At the Stillinger-Weber (force field) level, Zn$_2$CdS$_3$ (P3m1, no. 156) (uniaxial [1$\bar{1}$00] strain of -1.2%) shows an energy relative to the unstrained cell of 0.969 meV/atom and a uniaxial stress, positive in tension of -1.189 GPa.
At the DFT-PBEsol level, Ni$_6$PtPd (Pmm2, no. 25) (ferromagnetic order) shows a lattice constant a of 4.153 Å, a lattice constant b of 5.074 Å, a lattice constant c of 4.402 Å, a density of 11.70 g/cm³ and a mean distance to the nearest neighbour of 2.486 Å.